First-principles data

1. InTe in Immm, no. 71: GGA-PBEsol crystallographic density D_x 6.932 g/cm3, mean nearest-neighbor separation 2.913 angstrom, a-axis lattice constant 4.367 angstrom, cell length b 4.422 angstrom, c-axis lattice parameter 12.03 angstrom, mean Te-site bond distance (CN = 3) 3.047 angstrom; vs experiment: InTe (tetragonal, I4/mcm): density = 6.29 g/cm³
2. Mn3PtTe4 in C2/m, no. 12, ↑↓↑↓ spin stacking of (010) planes: GGA-PBEsol crystallographic density D_x 8.781 g/cm3, mean nearest-neighbor separation 2.741 angstrom
3. Ba4Y2ScAlSe10 in Cm, no. 8: r²SCAN crystallographic density D_x 4.947 g/cm3, mean nearest-neighbor separation 2.774 angstrom, a-axis lattice constant 18.26 angstrom, cell length b 4.278 angstrom, c-axis lattice parameter 13.66 angstrom, cell angle beta (conventional cell) 91.77 °
4. CsTiOSe in Pmm2: GGA-PBEsol crystallographic density D_x 4.377 g/cm3, mean nearest-neighbor separation 2.308 angstrom, a-axis lattice constant 3.551 angstrom, cell length b 4.270 angstrom, c-axis lattice parameter 6.899 angstrom, mean Cs-site bond distance (CN = 2) 2.936 angstrom
5. Au3Fe in C2/m: GGA-PBE crystallographic density D_x 16.07 g/cm3, mean nearest-neighbor separation 2.781 angstrom, a-axis lattice constant 9.533 angstrom, cell length b 2.863 angstrom, c-axis lattice parameter 4.993 angstrom, cell angle beta (conventional cell) 101.3 °
6. CGeSi14 in P-42m: GGA-PBEsol crystallographic density D_x 2.643 g/cm3, mean nearest-neighbor separation 2.225 angstrom, a-axis lattice constant 5.321 angstrom, c-axis lattice parameter 10.60 angstrom, mean C-site bond distance (CN = 4) 1.992 angstrom
7. Ti2SbAsTe5 in P3m1, no. 156: rev-vdW-DF2 crystallographic density D_x 6.446 g/cm3, mean nearest-neighbor separation 2.836 angstrom, a-axis lattice constant 3.872 angstrom, c-axis lattice parameter 18.46 angstrom, mean Ti-site bond distance (CN = 6) 2.792 angstrom
8. CoPd3 in P4/mmm, no. 123, at a pressure of 16 GPa: GGA-PBEsol crystallographic density D_x 12.30 g/cm3, mean nearest-neighbor separation 2.553 angstrom, d_min(Pd–first shell) 2.527 angstrom, longest Pd bond length in the first coordination shell 3.719 angstrom, relative change in volume ΔV/V_0 -7.773 %